Simulation summary

KScSeTe [#160], neutral Sc on the K site, 28-atom cell, chemical potentials of the pure elements
functional: r2SCAN
formation energy E_f: 1.92 eV

Pd2SnTe3Se3 [Cm], neutral H interstitial, 27-atom cell, from the pure elements
functional: r2SCAN
remark: doubtful: it includes the strain energy of another functional's geometry
formation energy E_f: 0.58 eV

BaZrGeO5 [#15], neutral interstitial H, 32-atom cell, chemical potentials of the pure elements
functional: PBEsol
formation energy E_f: 1.55 eV

Hf3Mn8Al [P3m1], neutral Hf vacancy (next to 4 Hf and 12 Mn), 36-atom cell, from the pure elements
functional: PBEsol
formation energy E_f: 3.87 eV

ordered AlP0.5As0.5 [#1], neutral interstitial H, 32-atom cell, chemical potentials of the pure elements
functional: HSE06
remark: doubtful: it includes the strain energy of another functional's geometry
formation energy E_f: 2.29 eV

ordered Cd0.25Zn0.75S0.5Te0.5 [#156], neutral Zn vacancy (next to 4 Te), 32-atom cell, chemical potentials of the pure elements
functional: PET-OMat-S (machine-learned potential)
formation energy E_f: 1.89 eV

Nb2VSi2 [#127], neutral Si vacancy, 30-atom cell, chemical potentials of the pure elements
functional: MS-B86bl
remark: doubtful: it includes the strain energy of another functional's geometry
formation energy E_f: 2.52 eV

MgPdGa [I4mm], neutral Mg-on-Ga antisite, 27-atom cell, from the pure elements
functional: PET-MAD-S 1.6 (machine-learned potential)
formation energy E_f: 0.08 eV

Pt5InBi [#123], neutral Pt vacancy (10-fold site), 28-atom cell, chemical potentials of the pure elements
functional: r2SCAN+SOC
remark: doubtful: it includes the strain energy of another functional's geometry
formation energy E_f: 0.57 eV

KBaTa2O6 [Fm-3m], neutral Ta vacancy, 30-atom cell, from the pure elements
functional: PBEsol
formation energy E_f: 9.52 eV

ScSe [#194], neutral Se vacancy (site 2 of 2), 32-atom simulation cell, Sc-rich chemical potentials
functional: optB88-vdW
remark: doubtful: it includes the strain energy of another functional's geometry
formation energy E_f: 0.98 eV

MgSc2Hf [#166], neutral Sc on the Hf site, 36-atom cell, chemical potentials of the pure elements
functional: TM
remark: doubtful: it includes the strain energy of another functional's geometry
formation energy E_f: -0.02 eV

Ge6SSe4Te [#1], neutral Ge vacancy (site 6 of 6), 24-atom cell, chemical potentials of the pure elements
functional: vdW-DF2
remark: doubtful: it includes the strain energy of another functional's geometry
formation energy E_f: 0.15 eV

NaBaAgSnS4 [#82], neutral S vacancy, 32-atom cell, chemical potentials of the pure elements
functional: PET-OMat-S (machine-learned potential)
formation energy E_f: 1.41 eV

ordered Sn0.4Si0.6 [#119], neutral Si vacancy (site 3 of 3), 30-atom simulation cell, Si-rich chemical potentials
functional: r2SCAN
formation energy E_f: 1.88 eV

MnIr7 [I4/mmm], neutral Ir vacancy (site 3 of 3), 32-atom cell, Ir-rich
functional: r2SCAN
formation energy E_f: 1.82 eV

YRhGe [#62], neutral Ge on the Rh site, 24-atom cell, chemical potentials of the pure elements
functional: r2SCAN+D3(BJ)
formation energy E_f: 1.57 eV

AlSCl [#11], neutral interstitial H, 48-atom cell, chemical potentials of the pure elements
functional: LDA
remark: doubtful: it includes the strain energy of another functional's geometry
formation energy E_f: 1.91 eV

Sc3GaN4 [C2/m], neutral N vacancy (next to 2 Ga and 4 Sc), 32-atom cell, from the pure elements
functional: r2SCAN+D3(BJ)
formation energy E_f: 3.50 eV

BaScV2O8 [#164], neutral interstitial Ba, 36-atom cell, chemical potentials of the pure elements
functional: r2SCAN
formation energy E_f: -9.90 eV

TaMoCuAl8 [#8], neutral Cu on the Al site (next to 7 Al, 3 Cu and 2 Mo), 33-atom cell, chemical potentials of the pure elements
functional: PET-OMat-S (machine-learned potential)
formation energy E_f: 0.25 eV

Ba8Pt2Pd3 [#12], neutral Pd vacancy (site 1 of 2), 26-atom cell, chemical potentials of the pure elements
functional: r2SCAN
formation energy E_f: 0.66 eV

ordered CsLi2As0.5Sb0.5 [#25], neutral Sb vacancy, 32-atom cell, chemical potentials of the pure elements
functional: r2SCAN
formation energy E_f: 4.14 eV

ordered Ba2AuAs0.5P0.5 [#10], neutral As vacancy, 32-atom cell, chemical potentials of the pure elements
functional: AM05
remark: doubtful: it includes the strain energy of another functional's geometry
formation energy E_f: 2.90 eV

Ta5NbAs3P3 [#156], neutral interstitial O, 36-atom cell, chemical potentials of the pure elements
functional: r2SCAN+D3(BJ)
formation energy E_f: -2.29 eV

YAg4Al8 [C2/m], neutral Ag vacancy, 26-atom cell, from the pure elements
functional: r2SCAN
formation energy E_f: 0.25 eV

Cs2Al2P2S [C2/m], neutral S vacancy, 35-atom cell, from the pure elements
functional: r2SCAN
formation energy E_f: 3.81 eV

CdZn5SSe5 [#8], neutral Se vacancy (site 2 of 5), 36-atom cell, chemical potentials of the pure elements
functional: r2SCAN
formation energy E_f: 3.19 eV

Sc2Zn2O5 [#164], neutral O vacancy (next to 3 Sc and 3 Zn), 36-atom cell, chemical potentials of the pure elements
functional: r2SCAN+D3(BJ)
formation energy E_f: 5.59 eV

ordered Cd0.875Hg0.125Se0.875Te0.125 [#8], neutral Cd vacancy (site 2 of 7), 32-atom cell, chemical potentials of the pure elements
functional: PBEsol
formation energy E_f: 3.09 eV

Mg2Sn2GeO8 [C2/m], neutral O vacancy (next to 1 Ge), 26-atom cell, from the pure elements
functional: r2SCAN
formation energy E_f: 4.86 eV

ordered NbW0.5Mo0.5 [#123], neutral Nb on the W site, 32-atom cell, chemical potentials of the pure elements
functional: r2SCAN
formation energy E_f: 0.05 eV